Relaxed structures from a DFT study of In on Ga's site next to Zn on Ga's site in Ga2O3 (C2/m); on the Ga site with 6 O at 1.94 to 2.07 Å

They can include metastable forms, forms that only their symmetry keeps from distorting, and reference structures, such as a clean host or a free molecule. Many lattices were held, and may come from another functional. Learned potentials proposed many of the starting structures, and made any amorphous part.

A supercell with the defect (66 Ga, 1 In, 102 O and 1 Zn atoms, charge -1), relaxed in r2SCAN:
170
Lattice="-3.3507 -4.5598 -11.2842 -1.3888 -12.1593 5.641 -10.8679 6.0797 -5.6454" pbc="T T T"
Ga -13.512 1.516 -15.262
O -13.028 -4.565 -13.501
O -13.048 -1.515 -13.496
O -13.03 1.522 -13.492
Ga -10.179 -3.056 -12.963
Ga -10.189 -0.02 -12.958
O -9.174 -4.569 -12.673
O -9.189 -1.536 -12.662
Ga -13.4 -6.079 -12.338
Ga -13.391 -3.043 -12.341
Ga -13.409 0.005 -12.328
O -11.507 -6.09 -11.658
O -11.514 -3.043 -11.659
O -5.381 -4.557 -11.643
O -11.52 -0.006 -11.648
O -13.566 -7.603 -10.936
O -7.431 -6.074 -10.941
O -13.565 -4.567 -10.943
O -7.444 -3.048 -10.927
O -13.566 -1.53 -10.944
Ga -11.697 -10.655 -10.262
Ga -11.68 -7.604 -10.25
Ga -11.688 -4.552 -10.261
Ga -11.69 -1.513 -10.252
Ga -5.551 -6.08 -10.226
Ga -5.54 -3.042 -10.241
Ga -11.69 1.524 -10.242
O -9.79 -4.539 -9.963
O -9.771 -7.598 -9.877
O -3.641 -6.08 -9.917
O -9.789 -1.51 -9.931
O -9.791 1.516 -9.911
Ga -8.796 -9.151 -9.664
Ga -8.787 -6.049 -9.667
Ga -8.791 -3.028 -9.632
Ga -8.786 0.002 -9.627
O -12.053 -12.171 -9.088
O -12.067 -9.14 -9.112
O -5.901 -7.601 -9.066
O -12.062 -6.068 -9.115
O -5.877 -4.551 -9.089
O -12.052 -3.032 -9.097
O -5.898 -1.527 -9.082
O -12.06 0.005 -9.09
O -12.035 3.05 -9.081
O -8.277 -9.276 -7.923
O -8.239 -5.927 -7.936
O -8.344 -2.991 -7.864
O -8.321 0.014 -7.854
O -8.322 -12.2 -7.847
Ga -5.435 -13.678 -7.304
Ga -5.443 -10.643 -7.302
Ga -11.633 -9.157 -7.334
Ga -5.393 -7.61 -7.29
Ga -11.627 -6.048 -7.331
Ga -5.456 -4.545 -7.299
Ga -11.58 -3.024 -7.321
Ga -5.441 -1.518 -7.305
Ga -11.595 0.01 -7.315
Ga -11.576 3.043 -7.305
O -10.714 -7.605 -7.077
O -10.593 -4.548 -7.052
O -4.439 -12.161 -7.015
O -10.594 -10.652 -7.029
O -4.411 -9.145 -7.033
O -4.438 -6.061 -7.026
O -4.43 -3.03 -7.026
O -10.594 -1.501 -7.027
O -10.59 1.52 -7.015
O -10.578 4.559 -7.017
Ga -8.668 -13.702 -6.68
Ga -8.672 -10.69 -6.68
In -8.658 -7.59 -6.708
Ga -8.661 -4.509 -6.681
Ga -2.542 -3.041 -6.679
Ga -8.678 -1.499 -6.689
Ga -8.679 1.52 -6.684
O -6.77 -13.693 -5.998
O -6.765 -10.689 -5.994
O -12.918 -9.129 -5.99
O -6.67 -7.713 -5.974
O -12.916 -6.064 -5.987
O -6.788 -4.437 -6.039
O -6.777 -1.484 -6.01
O -6.776 1.525 -6.007
O -8.836 -12.193 -5.285
O -8.833 -9.248 -5.253
O -8.888 -5.96 -5.305
O -2.696 -4.55 -5.291
O -8.854 -2.983 -5.304
O -2.695 -1.514 -5.281
O -8.841 0.016 -5.293
O -8.838 3.034 -5.288
Ga -6.926 -12.171 -4.599
Ga -6.914 -9.131 -4.577
Ga -13.055 -7.594 -4.601
Ga -6.938 -3.048 -4.607
Ga -6.938 0.002 -4.615
Ga -6.948 3.036 -4.608
Zn -6.943 -6.071 -4.519
O -5.018 -15.199 -4.271
O -5.012 -12.172 -4.264
O -11.14 -7.597 -4.285
O -11.179 -4.54 -4.258
O -5.02 -3.033 -4.266
O -11.17 -1.514 -4.273
O -5.028 0.003 -4.273
O -11.166 1.522 -4.276
O -5.001 -9.138 -4.24
O -4.971 -6.079 -4.24
Ga -4.016 -13.687 -3.97
Ga -4.013 -10.655 -3.97
Ga -10.166 -9.131 -3.97
Ga -4.023 -7.6 -3.971
Ga -10.162 -6.054 -3.983
Ga -4.028 -4.559 -3.974
Ga -10.162 -3.031 -3.987
Ga -4.033 -1.516 -3.979
Ga -10.172 0.002 -3.983
Ga -10.168 3.039 -3.984
O -7.289 -1.504 -3.455
O -7.269 -10.674 -3.432
O -7.382 -7.706 -3.396
O -7.361 -4.448 -3.393
O -7.301 1.517 -3.45
O -3.542 -13.681 -2.196
O -3.546 -10.651 -2.192
O -9.73 -9.129 -2.194
O -3.547 -7.61 -2.19
O -9.712 -6.078 -2.204
O -3.544 -4.549 -2.197
O -9.717 -3.032 -2.208
O -3.549 -1.519 -2.209
O -3.562 1.509 -2.204
Ga -6.818 -10.639 -1.661
Ga -6.834 -7.612 -1.673
Ga -6.826 -4.545 -1.671
Ga -6.825 -1.529 -1.685
O -5.823 -12.162 -1.366
O -5.838 -6.081 -1.387
O -11.961 -4.559 -1.371
O -5.822 -9.125 -1.345
O -5.818 -3.031 -1.336
Ga -10.058 -7.6 -1.056
Ga -3.93 -6.08 -1.056
Ga -10.049 -4.556 -1.055
Ga -3.926 -12.163 -1.033
Ga -3.921 -9.122 -1.039
Ga -3.912 -3.038 -1.048
Ga -3.915 -0.007 -1.048
O -2.036 -9.114 -0.352
O -8.173 -7.608 -0.36
O -2.046 -6.075 -0.353
O -8.161 -4.559 -0.358
O -2.033 -3.035 -0.346
O -10.228 -6.089 0.345
O -4.092 -4.559 0.346
O -4.092 -10.633 0.366
O -4.096 -7.595 0.365
Ga -2.207 -7.598 1.044
Ga -2.205 -10.631 1.052
Ga -2.21 -4.561 1.054
O -6.446 -6.106 1.335
O -6.433 -9.127 1.377
Ga -5.428 -10.638 1.666
Ga -5.436 -7.608 1.664
O -2.552 -12.159 2.206
O -2.571 -9.113 2.21
O -2.547 -6.084 2.204
Ga -2.086 -12.157 3.979
